{"compound": "Ag3Ti2F14", "space_group": "C2/m", "method": "r2SCAN+U", "remark": "the magnetic order is undecided", "net moment [μB/atom]": 0.05}
{"compound": "ThRhSi", "space_group": "I41md", "method": "r²SCAN", "net moment [μB/atom]": 0.00}
{"compound": "Ca(O2)2", "space_group": "P42/mnm", "method": "r²SCAN", "net moment [μB/atom]": 0.00}
{"compound": "RbPd2I4", "space_group": "Pmmm", "method": "r2SCAN+rVV10", "net moment [μB/atom]": 0.00}
{"compound": "Ta3I6Br", "space_group": "I4/m", "method": "r2SCAN+rVV10", "net moment [μB/atom]": 0.00}
{"compound": "BiCuPdO4", "space_group": "C2/c", "method": "r2SCAN+rVV10", "remark": "the magnetic order is undecided", "net moment [μB/atom]": 0.04}
{"compound": "Co6IrPt", "space_group": "Fm-3m", "method": "r²SCAN", "net moment [μB/atom]": 1.67}
{"compound": "Cu(OH)F", "space_group": "P21/c", "method": "r2SCANh", "net moment [μB/atom]": 0.00}
{"compound": "KNbOF3", "space_group": "P4mm", "method": "GGA-PBEsol", "net moment [μB/atom]": 0.00}
{"compound": "SrMnOF4", "space_group": "Imma", "method": "r2SCAN+U", "net moment [μB/atom]": 0.00}
{"compound": "Lu3Pt5Al", "space_group": "P-62m", "method": "GGA-PBE", "net moment [μB/atom]": 0.00}
{"compound": "Pr2ScMoO6", "space_group": "P21/c", "method": "r²SCAN", "remark": "4f moments left out", "net moment [μB/atom]": 0.00}